When NO* → N* + O* dissociation on Si-terminated RhSi(011) (MnP type, axes b < a < c) is calculated with RPBE//rev-vdW-DF2, the activation barrier from the adsorbed reactant is 0.44 eV.